CaMn2O5 (Pmmn), +1% uniaxial strain along [001] / r2SCAN / magnetic moment: 0.00 μ_B/atom
CsCl-type CuTi / PBEsol / θD from elastic constants: 354.4 K [experiment: Cu0.5Ti0.5 (alloy, amorphous): Debye temperature = 326 K (calorimetric, melt-spun ribbon, from low-temperature T^3 term, pulse calorimetry)]
BaAu2SnSeS3 (P1) / r2SCAN / me*: 0.41 m₀
AlIn4P2Sb3 (C2), +5.4% shear strain between [001] and [010] / r2SCAN / computed energy band gap: 0.61 eV
AsCa2P2Sb3 (P1) / r2SCAN / formation enthalpy: -0.51 eV/atom
Au3In3S3SeTe2 (Cm) / PBEsol / lattice parameter a: 7.503 Å / lattice parameter b: 12.98 Å / c-axis lattice parameter: 7.231 Å / calculated density: 6.836 g/cc / average nearest-neighbor distance ⟨dNN⟩: 2.560 Å / conventional-cell β: 109.5 °
Au2FeGa (Fm-3m) / PBEsol (remark: not the ground state) / local orbital moment on the most magnetic species: 0.071 μB
Fe3Co2PdNi6 (Pm) / SCAN / DOS within ~0.4 eV of EF: 0.775 states/eV per atom / electron spin polarization in an energy window around EF: -63.62 % / highest spin magnetic moment among all atomic sites: 3.055 μB
Au4S3 (I41/amd), on the lattice of Cu4S3 / r2SCAN / average nearest-neighbor distance ⟨dNN⟩: 2.195 Å / Au-site bond distance averaged over the first neighbor shell: 2.235 Å
Cu12SnZn3 (P4/mmm) / PET-OMAD-S (machine-learned potential) / elastic stiffness c44: 72.89 GPa / Poisson's ratio (Voigt–Reuss–Hill average): 0.346 / polycrystalline longitudinal sound velocity: 4.601 km s⁻¹ / transverse acoustic velocity vT in polycrystalline form: 2.234 km s⁻¹ / θD from elastic constants: 323.9 K
Pb3SSnTe3 (P3m1) / mBEEF / volume: 40.7 Å^3/atom
C14H8CuAs6O2 (P-1), at 3 GPa / r²SCAN+D3(BJ) / DOS within ~0.4 eV of EF: 0.092 states/eV per atom
Au2GaMg2 (Fdd2) / rev-vdW-DF2 (remark: doubtful: it includes the strain energy of another functional's geometry) / total energy with respect to the Immm structure: 14.25 meV/atom
F5MgV (C2/c), on the lattice of MgInF5 / Hartree-Fock / magnetic moment: 0.29 μ_B/atom
CsHg2InTe4 (I222) / HSE06 / computed direct gap Eg,dir: 2.163 eV / harmonic average of the effective mass of holes over crystal directions: 0.836 m₀
F8Mg2NiSr (P2/m) / MACE-MPA-0 (machine-learned potential) / min. optical phonon freq. at Γ (imag. as negative): 66.81 cm-1